Simulation summary

[PET-OMat-S (machine-learned potential)] In4Al2Sb3As3 (P-4m2), under biaxial strain of +2.4% in the (001) plane: volume = 31.4 Å³ per atom
[r²SCAN] ordered Zr0.8Ti0.2N (C2/m): volume = 13.7 Å³ per atom